First-principles data

C3 Hf1 Nb1 Ta1 (I4mm, tetragonal), (110) facet, 4.5 Å film / rSCAN (remark: doubtful: it includes the strain energy of another functional's geometry) / surface energy σ 1.85 J/m2
C2 Nb1 Ti1 (R-3m, rhombohedral), (11-20) facet, 7.7 Å film / PET-OMAD-S (machine-learned potential) / surface energy σ 3.65 J/m2
HfTiGe2Si2 (C2), (100) surface, 6.6 Å film / PET-OMat-S (machine-learned potential) / surface energy σ 1.48 J/m2
Ti3Sn (Pm-3m), (111) surface, 4.8 Å film / revPBE (remark: doubtful: it includes the strain energy of another functional's geometry) / surface energy σ 1.40 J/m2
Pb2 S1 Se1 (P3m1, trigonal), (11-20) facet, 8.4 Å film / TPSS (remark: doubtful: it includes the strain energy of another functional's geometry) / surface energy σ 0.28 J/m2
HfTiSi2 (Pmc21), (010) surface, 15.4 Å film / DFT (LDA) (remark: doubtful: it includes the strain energy of another functional's geometry) / surface energy σ 2.77 J/m2
zinc silicon nitride (ZnSiN2) (R3m, rhombohedral), (11-20) facet, 9.2 Å film / PET-MAD-S 1.6 (machine-learned potential) / surface energy σ 1.18 J/m2
hexagonal close-packed rhenium, (11-20) facet, 12.4 Å film / DFT (r2SCAN) (remark: doubtful: it includes the strain energy of another functional's geometry) / surface energy σ 3.25 J/m2
P1 Sb1 W1 (Cmc21, orthorhombic), (010) facet, 6.0 Å film / r2SCAN+rVV10 (remark: doubtful: it includes the strain energy of another functional's geometry) / surface energy σ 1.12 J/m2
bismuth oxytelluride (Bi2O2Te) (I4/mmm, tetragonal), (101) facet, 7.6 Å film / MACE-MPA-0 (machine-learned potential) / surface energy σ 0.39 J/m2
Pt3 W1 (I4/mmm, tetragonal), (100) facet, 3.9 Å film / PET-OMAD-S (machine-learned potential) / surface energy σ 2.36 J/m2
titanium(IV) oxide (TiO2) (Pnma, orthorhombic), (001) facet, 13.6 Å film / DFT (PBE) / surface energy σ 0.73 J/m2 [observed: TiO2 (rutile, P42/mnm): mean surface energy 2.2 J/m² (anhydrous surface)]
TiMoAl6 (C2/m), (010) surface, 3.8 Å film / DFT (PBE) / surface energy σ 1.85 J/m2
As1 In3 P1 Sb1 (Cm, monoclinic), (010) facet, 4.4 Å film / DFT (r2SCAN) / surface energy σ 0.44 J/m2
Al2 As1 Sb1 (P3m1, trigonal), (11-20) facet, 6.3 Å film / DFT (PBEsol) / surface energy σ 0.62 J/m2
Al1 Ge1 Sr1 (P-6m2, hexagonal), (11-20) facet, 4.3 Å film / DFT (PBE) / surface energy σ 0.81 J/m2
P1 Sn1 Sr1 (P4/nmm, tetragonal), (100) facet, 4.3 Å film / DFT (r2SCAN) (remark: doubtful: it includes the strain energy of another functional's geometry) / surface energy σ 0.73 J/m2
Nb1 Sc1 Si2 (Pmc21, orthorhombic), (010) facet, 5.2 Å film / MACE-MPA-0 (machine-learned potential) / surface energy σ 1.79 J/m2
RuPdSi4 (R-3m), (11-20) surface, 6.0 Å film / DFT (PBEsol) / surface energy σ 1.38 J/m2
Ni1 Sn2 Zn1 (P-3m1, trigonal), (10-10) facet, 14.4 Å film / DFT (PBEsol) / surface energy σ 0.96 J/m2
Ge2 Pb1 Si1 (R3m, rhombohedral), (11-20) facet, 4.2 Å film / RPBE (remark: doubtful: it includes the strain energy of another functional's geometry) / surface energy σ 0.41 J/m2
lithium aluminum tetrafluoride (LiAlF4) (P-43m, cubic), (110) facet, 8.8 Å film / SevenNet-0 (machine-learned potential) / surface energy σ 0.27 J/m2
α-aluminum trihydride, (11-20) facet, 6.7 Å film / PET-OMAD-S+D3(BJ) (machine-learned potential) / surface energy σ 0.96 J/m2
Mo2 Si10 W3 (C2/m, monoclinic), (100) facet, 8.3 Å film / DFT (r2SCAN) (remark: doubtful: it includes the strain energy of another functional's geometry) / surface energy σ 2.58 J/m2
hafnium(IV) oxide (HfO2) (P21212, orthorhombic), (010) facet, 5.1 Å film / optB88-vdW / surface energy σ 2.58 J/m2
M'-yttrium orthotantalate, (010) facet, 11.1 Å film / SevenNet-0 (machine-learned potential) / surface energy σ 0.63 J/m2
Al1 As1 Ga2 Li2 (P3m1, trigonal), (11-20) facet, 8.5 Å film / DFT (PBEsol) / surface energy σ 0.72 J/m2
ZnO (P42/mnm), (110) surface, 9.8 Å film / DFT (PBEsol) / surface energy σ 1.02 J/m2
Fe1 S4 Ti2 (C2/m, monoclinic), (001) facet, 15.2 Å film / DFT (PBEsol) / surface energy σ 1.71 J/m2
Cd2 S1 Se1 (P3m1, trigonal), (11-20) facet, 8.4 Å film / DFT (PBEsol) / surface energy σ 0.32 J/m2
CdSnAs2 (R-3m), (11-20) surface, 6.0 Å film / DFT (r2SCAN) / surface energy σ 0.65 J/m2
As2 Ni2 Sr1 (I4/mmm, tetragonal), (101) facet, 11.6 Å film / DFT (PBE) / surface energy σ 0.70 J/m2